Simulation summary

We ran rVV10 on AsSe4SF [P1] and found that its average electron effective mass is 0.68 m0. We ran r2SCAN+rVV10 on GaSc2In3N6 [P3m1] and found that its average electron effective mass is 0.19 m0. We ran r2SCAN+D3(BJ)-ATM on ZnCdMg4O6 [C2/m] and found that its average electron effective mass is 0.33 m0. We ran r²SCAN on Na2CoSnO4 [P2/m] and found that its average electron effective mass is 0.49 m0. When Zn5MgO6 [P31m] is calculated with r2SCAN+D4, the average electron effective mass is 0.23 m0. When HfSnPtSe5S [P1] is calculated with BEEF-vdW (remark: doubtful), the average electron effective mass is 1.22 m0. We ran r2SCAN+D3(BJ) on Sn3S2Se4 [P3m1] and found that its average electron effective mass is 0.37 m0. When ordered Mg0.5Zn0.5Se [P3m1] is calculated with GGA-PBEsol, the average electron effective mass is 0.13 m0. When HInS2 [R3m] is calculated with PBEsol+D3(BJ), the average electron effective mass is 0.17 m0. When ordered In0.5Ga0.5I3 [C2] is calculated with HSE06+D3(BJ), the average electron effective mass is 0.68 m0. We ran r²SCAN on HgZn3SeTe3 [Amm2] and found that its average electron effective mass is 0.10 m0. When SrLiAs [P-6m2] is calculated with r²SCAN, the average electron effective mass is 0.78 m0. When chalcopyrite ZnSiN2 is calculated with AK13, the average electron effective mass is 0.35 m0. We ran r²SCAN on HfSnO3 [R3m] and found that its average electron effective mass is 0.40 m0. We ran r²SCAN on SrLa2HfO6 [R3] and found that its average electron effective mass is 0.63 m0. When Pb5S2Se3 [I4/mmm] is calculated with mBEEF, the average electron effective mass is 0.17 m0.